- polar orthorhombic (Pca21) HfO2 with Sc on 12.5% of the cation sites and compensating vacancies on 3.12% of the O sites, (111) film at +2% biaxial strain, one quasi-random Hf28Sc4O62 cell, single domain, axis 1 the long one and 3 along the polarization as counted from fluorite: r²SCAN+rVV10 (remark: not checked against measurements) 33 component of the piezoelectric stress tensor e -0.41 C/m², 31 component of the piezoelectric stress tensor e -1.19 C/m², 32 component of the piezoelectric stress tensor e -0.97 C/m², 15 component of the piezoelectric stress tensor e -0.06 C/m², 24 component of the piezoelectric stress tensor e 0.76 C/m²
- BCl₃ adsorbate on Rh(111): rev-vdW-DF2 (remark: this method missed its lab check on binding energies) harmonic ΔG_ads at 200 °C, 10 Pa -0.18 eV, harmonic ΔG_ads at 300 °C, 10 Pa 0.06 eV, harmonic ΔG_ads at 400 °C, 10 Pa 0.30 eV
- bimolecular gas-phase insertion step SiCl₂ + NbBr₅ → Nb(SiBrCl₂)Br₄: ωB97X-D3(BJ) charge on the niobium centre in the product by Hirshfeld partitioning 0.50 e, charge on the silicon centre in the product by Hirshfeld partitioning 0.17 e
- amorphous Ga-Zn oxide (Ga:Zn = 1:1), Zn atom (bonded to 5 O; 3.93 Å from the defect) at an O vacancy (charge +2; the missing O was bonded to 2 Ga and 1 Zn; nearest metals Zn at 2.7 Å, Ga at 2.7 Å, Ga at 3.1 Å, Zn at 3.7 Å and Ga at 3.8 Å): HSE06 on r²SCAN geometries (remark: such values missed their lab check; a learned potential made the glass) ⁶⁷Zn quadrupolar coupling constant C_Q -28.1 MHz
- Hf-site In near the a-HfO₂/a-InGaZn₄O₇ interface, 1.1 Å into the amorphous HfO2 from interface 1, at a site bonded to 7 O, Fermi level at the VBM of amorphous InGaZn4O7, against tetragonal In and hcp Hf: DFT-HSE06 (remark: one site in one model; a hybrid's energy for a metal is a doubtful reference; not checked against measurements) defect formation energy E_f for q = 0 8.29 eV, defect formation energy E_f for q = -1 8.81 eV
- H at an interstitial site near the interface between the WSe₂ monolayer and its amorphous HfO₂ overlayer, 0.4 Å into the monolayer WSe2 from interface 1, bonded to 1 O at charge +1, bonded to 1 Hf at charge -1: HISS (remark: one site in one model; its depth differs with its charge; the same calculation in HSE06 missed its lab check) U_eff = E(q+1) + E(q−1) − 2E(q) at q = 0 -3.06 eV
- a-HfO₂ slab with 6.7 surface OH per nm², reaction O-H* + Hf(OtBu)4 → O-Hf(OtBu)3* + tBuOH (Hf(OtBu)4 = tetrakis(tert-butoxo)hafnium) at a full inhibitor layer of butanethiol (bound by BuSH + OH* → C4H9S* + H2O; 3.3 per nm²), less one molecule per cell,, slab cell with a surface area of 1.19 nm²: optB88-vdW//r²SCAN+rVV10 (remark: not checked against measurements; one patch of a glass that a learned potential made) reaction energy before product desorption, relative to the separated reactants -1.32 eV
- periodic (100) heterostructure of rutile-structured TiO₂ and GeO₂, 3 + 1 cation planes per period, cell relaxed to zero stress, P2/m: r²SCAN+rVV10 (remark: not checked against measurements) proportion of the valence band edge derived from oxygen states 0.98, fractional contribution of titanium to the conduction band edge 0.86, fractional contribution of germanium to the conduction band edge 0.07, fractional contribution of oxygen to the conduction band edge 0.07